- GaAl2PSb2 in P3m1, (0001)-plane biaxial strain: +1.2%: PET-OMAD-S (machine-learned potential) strain energy per atom 2.626 meV atom⁻¹, average in-plane stress (tensile positive) 1.324 GPa
- InAlN2 in P3m1, -1.5% strain applied along the [0001] axis: DFT (PBEsol) strain energy per atom 2.361 meV atom⁻¹, uniaxial tensile stress (negative in compression) -3.707 GPa
- Al3P2Sb in P3m1, -1.6% strain applied along the [11-20] axis: TPSS strain energy per atom 2.104 meV atom⁻¹, uniaxial tensile stress (negative in compression) -1.768 GPa
- orthorhombic palladium monosilicide, -3.6% [001] uniaxial strain, lateral dimensions fixed: PET-OMat-S (machine-learned potential) strain energy per atom 14.16 meV atom⁻¹, uniaxial tensile stress (negative in compression) -8.715 GPa
- Ga5PAsSb3 in R3m, +1.6% biaxial strain in the (10-10) plane: r2SCAN0+SOC strain energy per atom 6.152 meV atom⁻¹, average in-plane stress (tensile positive) 2.354 GPa
- YbCo2 in Fd-3m, (001)-plane biaxial strain: +2%: DFT-LDA (remark: doubtful) strain energy per atom 3.700 meV atom⁻¹, average in-plane stress (tensile positive) 2.371 GPa
- rutile iridium(IV) oxide, -2% strain applied along the [100] axis: PET-OMAD-S (machine-learned potential) strain energy per atom 1.131 meV atom⁻¹, uniaxial tensile stress (negative in compression) -1.610 GPa
- Pb5S3Se2 in R-3m, -3% strain applied along the [0001] axis: SevenNet-l3i5 (machine-learned potential) strain energy per atom 3.165 meV atom⁻¹, uniaxial tensile stress (negative in compression) -1.162 GPa
- Ga4Al4TeSe7 in P3m1, -1% strain applied along the [11-20] axis: rVV10 strain energy per atom 0.649 meV atom⁻¹, uniaxial tensile stress (negative in compression) -0.798 GPa
- I2Br in C2, +3% strain applied along the [010] axis: rVV10 strain energy per atom 0.268 meV atom⁻¹, uniaxial tensile stress (negative in compression) 0.082 GPa
- PbCd2S3 in Imm2, +4.5% [001] uniaxial strain, lateral dimensions fixed: r2SCAN meta-GGA strain energy per atom 9.909 meV atom⁻¹, uniaxial tensile stress (negative in compression) 2.462 GPa
- beryllium monoxide in I4/m, (001)-plane biaxial strain: +1.5%: PET-MAD-S 1.6+D3(BJ) (machine-learned potential) strain energy per atom 4.353 meV atom⁻¹, average in-plane stress (tensile positive) 5.826 GPa
- Sn2SeS3 in R-3m, (0001)-plane biaxial strain: -2.4%: MACE-MPA-0 (machine-learned potential) strain energy per atom 8.150 meV atom⁻¹, average in-plane stress (tensile positive) -2.303 GPa
- Rb2Cu2HfS4 in C222, +1.5% strain applied along the [001] axis: LDA+U strain energy per atom 1.141 meV atom⁻¹, uniaxial tensile stress (negative in compression) 1.114 GPa
- TiAl3-type Pd3In in I4/mmm, +2% biaxial strain in the (110) plane, other dimensions held: PET-OMAD-S (machine-learned potential) strain energy per atom 12.88 meV atom⁻¹, average in-plane stress (tensile positive) 6.270 GPa
- zinc blende beryllium monosulfide in F-43m, (001)-plane biaxial strain: -3%: r2SCAN meta-GGA strain energy per atom 15.64 meV atom⁻¹, average in-plane stress (tensile positive) -5.944 GPa
- alpha-germanium(II) sulfide, -0.8% strain applied along the [001] axis: rVV10 strain energy per atom 0.097 meV atom⁻¹, uniaxial tensile stress (negative in compression) -0.179 GPa
- Tl2PdHgCl6 in C2/m, sheared by +1.5% between the [001] and [010] axes: DFT (PBEsol) strain energy per atom 0.146 meV atom⁻¹, shearing stress 0.112 GPa
- carborundum in P3m1, +3% strain applied along the [11-20] axis: PET-OMAD-S (machine-learned potential) strain energy per atom 12.15 meV atom⁻¹, uniaxial tensile stress (negative in compression) 12.34 GPa
- In4N2PAs in I-4, +3% equibiaxial strain in (001), other strain components zero: HSEsol strain energy per atom 25.30 meV atom⁻¹, average in-plane stress (tensile positive) 6.180 GPa
- Ag2CdSiSe3Te in Cm, (100)-plane biaxial strain: +1.5%: SOGGA strain energy per atom 2.339 meV atom⁻¹, average in-plane stress (tensile positive) 1.044 GPa
- Sc2TeSe in P-6m2, +4.5% strain applied along the [0001] axis: PET-OMAD-S (machine-learned potential) strain energy per atom 8.677 meV atom⁻¹, uniaxial tensile stress (negative in compression) 2.993 GPa
- SeTe2 in P1, -1% biaxial strain in the (001) plane: DFT-LDA strain energy per atom 2.368 meV atom⁻¹, average in-plane stress (tensile positive) -1.383 GPa
- Au2Cu2SnSb in I4mm, (001)-plane biaxial strain: -1%: MACE-MPA-0 (machine-learned potential) strain energy per atom 0.943 meV atom⁻¹, average in-plane stress (tensile positive) -0.814 GPa